DFT results

vacancy-ordered double perovskite cesium tellurium chloride, (111) slab, CsCl3-terminated, with Te beneath, from the bulk band edges by r2SCAN+rVV10 => CBM depth below vacuum 3.38 eV
K3CeP2S8 (P21/c), (010) surface, ending in K over K and S, from the bulk band edges by HSE06 => CBM depth below vacuum 1.55 eV
yttrium orthovanadate (Cmcm), (001) slab, terminated by a half layer of Y, with O beneath, from the bulk band edges by r²SCAN => CBM depth below vacuum 2.50 eV
BiAuCl6 (P-1), (101) slab, terminated by Cl (out of 4 Cl), with Cl, Cl, 3 Cl (out of 4 Cl) and Cl beneath, from the bulk band edges by HSE06 => CBM depth below vacuum 6.15 eV
half-Heusler titanium nickel tin, (110) slab, TiNiSn-terminated, with TiNiSn beneath, from the bulk band edges by HSE06 => CBM depth below vacuum 4.15 eV
KCrV2O7 (P2/c), (100) slab, terminated by a half layer of K, with O beneath, from the bulk band edges by HSE06 => CBM depth below vacuum 2.17 eV
CsSb2F7 (C2/c), (100) slab, terminated by a half layer of F, with SbF beneath, from the bulk band edges by r²SCAN => CBM depth below vacuum 2.63 eV
CuSb2F12 (P-1), (010) surface, ending in 2 F (out of 6 F) over Sb, 4 F (out of 6 F) and Cu, from the bulk band edges by HSE06 => CBM depth below vacuum 6.95 eV
Cu3PSe3S (Cm), (010) slab, terminated by a half layer of CuSe, with CuPSeS beneath, from the bulk band edges by r²SCAN => CBM depth below vacuum 4.93 eV
Sb3O4Cl (P2/c), (100) slab, terminated by a half layer of Cl, with Sb beneath, from the bulk band edges by r²SCAN => CBM depth below vacuum 3.65 eV
CaS3O10 (P21/c), (010) surface, ending in O (out of SO) over O, O, S (out of SO) and SO, from the bulk band edges by r²SCAN => CBM depth below vacuum 3.11 eV
BeZnSn2As4 (I-42m), (110) slab, terminated by a half layer of As, with 2 Sn beneath, from the bulk band edges by r²SCAN => CBM depth below vacuum 4.33 eV
cotunnite-type strontium hydride, (100) slab, H-terminated, with H and Sr beneath, from the bulk band edges by HSE06 => CBM depth below vacuum 1.66 eV
BaCu2SnSeS3 (P1), (010) slab, terminated by a half layer of Ba, with S beneath, from the bulk band edges by HSE06 => CBM depth below vacuum 2.10 eV
pyrite-type magnesium peroxide, (110) slab, O-terminated, with Mg2O2 beneath, from the bulk band edges by HSE06 => CBM depth below vacuum 1.05 eV
Ag2Al2TeS3 (C2), (110) slab, S-terminated, with Al beneath, from the bulk band edges by HSE06 => CBM depth below vacuum 3.96 eV